According to DFT (r2SCAN), LaNiRhP2 (space group P4/nmm, #129) has a reflectance at 450 nm of 45 %, a reflectance at 550 nm of 53 %, a reflectance at 633 nm of 50 % and a reflectance at 650 nm of 49 %.
According to DFT (r2SCAN), Mn4Fe2Ga3 (space group P-3m1, #164) has a Fermi-level DOS projected onto Mn 3d orbitals (per eV per Mn atom) of 0.57, a Fermi-level DOS projected onto Fe 3d orbitals (per eV per Fe atom) of 0.73, a Fermi-level DOS projected onto Ga 4s orbitals (per eV per Ga atom) of 0.054 and a Fermi-level DOS projected onto Ga 4p orbitals (per eV per Ga atom) of 0.24.
At the DFT (r2SCAN) level, Ni3Pt2Au (space group P4/mmm, #123) shows a net magnetization of 0.54 μ_B/atom.
According to DFT (r2SCAN), Li2PbSiSe4 (space group Cm, #8) has a calculated Eg (direct) of 2.21 eV and a calculated electronic band gap Eg with SOC included of 1.32 eV.